C2 Hf1 N2 W2 Zr1 (#12) / r²SCAN / formation energy: -0.6 eV per atom
Cd1 Pb1 Se4 Sn2 (#74) / MS0 (remark: doubtful: it includes the strain energy of another functional's geometry) / energy relative to the P2/m order: 0.049 meV/atom